Simulation summary

CuMg30AlO32 (P4/mmm) / r2SCAN / static dielectric constant 10.5
YTeO3(NO3) (Cmce) / r2SCAN and r2SCAN+rVV10 / static dielectric constant 9.5